Calculated properties

Ti6NiAl2 (space group P-62m)
functional: r²SCAN
magnitude of e²qQ/h at the Al site: 10.6 MHz
highest NQR transition frequency for Al: 3.17 MHz

LaLiOTe (space group P4/nmm)
functional: r²SCAN
magnitude of e²qQ/h at the La site: 61.0 MHz
highest NQR transition frequency for La: 13.1 MHz
V<sub>zz</sub> at the O nucleus: 0.092 ×10²¹ V/m²
asymmetry parameter of the electric field gradient at O: 0.00
magnitude of e²qQ/h at the O site: 0.057 MHz
highest NQR transition frequency for O: 0.017 MHz

Pt<sub>2</sub>NiZr (space group P4/mmm)
functional: r²SCAN
magnitude of e²qQ/h at the Ni site: 9.11 MHz
highest NQR transition frequency for Ni: 4.56 MHz

BeNi<sub>2</sub>Si<sub>2</sub> (space group P-3m1)
functional: r²SCAN
magnitude of e²qQ/h at the Be site: 0.697 MHz
highest NQR transition frequency for Be: 0.349 MHz
V<sub>zz</sub> at the Si nucleus: -3.07 ×10²¹ V/m²
asymmetry parameter of the electric field gradient at Si: 0.00

Mg6In12Ga (space group R-3)
functional: r²SCAN
magnitude of e²qQ/h at the Ga site: 24.8 MHz
highest NQR transition frequency for Ga: 12.4 MHz

SrIn(BF4)F2 (space group P1)
functional: r²SCAN+rVV10
magnitude of e²qQ/h at the In site: 369 MHz
highest NQR transition frequency for In: 60.2 MHz
V<sub>zz</sub> at the B nucleus: 0.39 ×10²¹ V/m²
asymmetry parameter of the electric field gradient at B: 0.33
magnitude of e²qQ/h at the B site: 0.386 MHz
highest NQR transition frequency for B: 0.197 MHz

CsScNpS5 (space group Cmcm)
functional: r²SCAN+rVV10
magnitude of e²qQ/h at the Sc site: 7.24 MHz
highest NQR transition frequency for Sc: 1.47 MHz

Rh<sub>5</sub>TiZr<sub>2</sub> (space group Pbam)
functional: r²SCAN
magnitude of e²qQ/h at the Ti site: 16.0 MHz
highest NQR transition frequency for Ti: 3.31 MHz

Mn<sub>3</sub>Mg<sub>2</sub>O<sub>8</sub> (space group R-3m)
functional: r²SCAN+U
magnitude of e²qQ/h at the Mn site: 20.5 MHz
highest NQR transition frequency for Mn: 5.79 MHz

C11H13BrO (space group P21)
functional: r²SCAN+rVV10
magnitude of e²qQ/h at the Br site: 541 MHz
highest NQR transition frequency for Br: 271 MHz

Y3Mg3PdCu2 (space group P-62m)
functional: r²SCAN
magnitude of e²qQ/h at the Cu site: 12.6 MHz
highest NQR transition frequency for Cu: 6.30 MHz

In<sub>3</sub>Au<sub>2</sub>Sc<sub>3</sub> (space group P-62m)
functional: r²SCAN
magnitude of e²qQ/h at the In site: 152 MHz
highest NQR transition frequency for In: 25.3 MHz

Bi<sub>6</sub>InMg<sub>8</sub> (space group R-3)
functional: r²SCAN+rVV10
magnitude of e²qQ/h at the Bi site: 145 MHz
highest NQR transition frequency for Bi: 22.9 MHz

AgRbCsCl<sub>3</sub> (space group P2<sub>1</sub>/m)
functional: r²SCAN+rVV10
magnitude of e²qQ/h at the Rb site: 5.50 MHz
highest NQR transition frequency for Rb: 2.77 MHz
V<sub>zz</sub> at the Ag nucleus: -3.67 ×10²¹ V/m²
asymmetry parameter of the electric field gradient at Ag: 0.68

Zn<sub>2</sub>AuZr (space group Cmcm)
functional: r²SCAN
magnitude of e²qQ/h at the Zn site: 4.30 MHz
highest NQR transition frequency for Zn: 1.27 MHz

GaYTl<sub>2</sub>Cl<sub>6</sub> (space group R-3)
functional: r²SCAN+rVV10
magnitude of e²qQ/h at the Ga site: 6.43 MHz
highest NQR transition frequency for Ga: 3.22 MHz
V<sub>zz</sub> at the Cl nucleus: 3.13 ×10²¹ V/m²
asymmetry parameter of the electric field gradient at Cl: 0.14
magnitude of e²qQ/h at the Cl site: 6.19 MHz
highest NQR transition frequency for Cl: 3.10 MHz